Calculated properties

tetragonal Os₂Si₃ (osmium silicide) (P4̄c2), (113) facet
functional: DFT-r2SCAN
remark: may be polar
surface energy γ: 2.3 J m-2

TiVN (P4/nmm), (001) surface
functional: DFT-r2SCAN
surface energy γ: 1.8 J m-2